Calculated properties

r2SCAN gives orthorhombic WTaNaN<sub>4</sub> (Pnma) a formation energy of -0.9 eV per atom.

r2SCAN+rVV10 gives Pd2O(SO4) (P-1) a volume of 13 Å³ per atom.

r2SCANh gives Cs3In5Si4O14 (P-6m2) a computed least direct gap of 3.20 eV, a density of 5.46 g/cm³ and an energy above competing phases of 172 meV/atom.

r2SCAN gives Nb2Mn3Be (P63/mmc) a volume of 14 Å³ per atom.

HSE06 gives triclinic Ga<sub>3</sub>CsTe<sub>8</sub>Cl<sub>12</sub> (P1) a computed band gap of 1.2 eV.

r2SCAN predicts that cubic MgCs<sub>2</sub>Ge<sub>4</sub> (F-43m) has a formation energy of -0.2 eV per atom.

r2SCAN+rVV10 predicts that monoclinic Al<sub>2</sub>O<sub>5</sub>C (P2<sub>1</sub>/c) has a formation energy of -2.6 eV per atom.

r2SCAN+rVV10 predicts that monoclinic TiAlNS<sub>2</sub> (Cm) has a formation energy of -1.5 eV per atom.

r2SCAN gives Fe2GaAl (I4/mmm) a formation energy of -0.1 eV per atom.

r2SCAN predicts that triclinic GaYSr<sub>3</sub>N<sub>4</sub> (P-1) (spin polarization neglected) has a computed least direct gap of 1.30 eV.

r2SCAN+rVV10 gives rhombohedral Sb<sub>2</sub>Se<sub>3</sub> (spin polarization neglected) a formation energy of -0.3 eV per atom. When Sb2Se3 (Pnma) is measured, the formation enthalpy is -127.7 kJ/mol (298 K).

PBEsol predicts that Hf2Ni9Ge (P4/mmm) has a volume of 12 Å³ per atom.